First-principles data

[HSE06] polar orthorhombic hafnium oxide (Pca21), H interstitial (H_{i}), charge 0, spin 1/2, about C1 symmetry, nucleus: Hf with 7 O at 2.04 to 2.32 Å and 1 H at 2.30 Å, 2.3 Å from the atom with the most spin (remark: hardly checked against measurements for such a metal; this charge is never the stable one; the electron may be partly the host's own; the orbital term is left out, and may be large; the isotropic part lacks core polarization): ¹⁷⁷Hf Fermi contact hyperfine interaction = -9.25 MHz, ¹⁷⁷Hf dipolar HFC A_dip (A∥ = A_iso + 2A_dip) = 2.47 MHz